ZnScGaO4 in P2/m
functional: r²SCAN, of the electrons alone, at long wavelengths
optical anisotropy Δn: 0.049
refr. index: 2.003

Sc₂In₄O₉ in P3̄c1, pair: In Sc
functional: a learned potential, in random cells that it relaxed and DFT didn't
ordering energy ΔE_ord from a machine-learned interatomic potential, in cells optimised with that potential and not with DFT: -2 meV per atom

AgCu₆VMo₅O₂₄ in P1
functional: r²SCAN+U with independent particles and r²SCAN+U's gap, where absorption reaches 1 per μm
E(α = 1 μm⁻¹): 0.96 eV

ZrGeO4 in I41/a
functional: r²SCAN
ε_elec from r2SCAN: 4.54